Simulation summary

DFT (r2SCAN) gives HfLu<sub>4</sub>Ge<sub>3</sub>O<sub>14</sub> (R-3m) a volume per atom of 11.2 A^3/atom.
r2SCAN+rVV10 gives a (111) slab of Ga<sub>2</sub>CoLi (Fm-3m) an electron work function of 3.54 eV.
DFT (r2SCAN) predicts that Ba2NiGe2 (Cmmm) has a ΔE<sub>f</sub> of -0.57 eV/atom.
r2SCAN+U gives Mn<sub>2</sub>KF<sub>5</sub> (Cmmm) a volume per atom of 14.5 A^3/atom.
hybrid DFT (HSE06) predicts that LaHfAsS2 (Pnma) has a calculated electronic band gap of 0.00 eV.
hybrid DFT (HSE06) gives TlLiBr<sub>4</sub> (P2<sub>1</sub>/c) a calculated electronic band gap of 2.70 eV.
DFT (r2SCAN) gives a (10-10) slab of Rh<sub>3</sub>SbTe<sub>2</sub> (P6<sub>3</sub>/mmc) (remark: on (10−10), next to Rh) a r2SCAN dissociative adsorption energy of H<sub>2</sub> (adjacent fragments) of 0.05 eV and an E<sub>TS</sub> for H<sub>2</sub> dissociation in r2SCAN of 0.07 eV.
hybrid DFT (HSE06) predicts that SnHfS<sub>3</sub> (Pnma) has a calculated E<sub>g</sub> (direct) of 1.38 eV and a calculated band gap in the presence of spin-orbit coupling of 1.30 eV.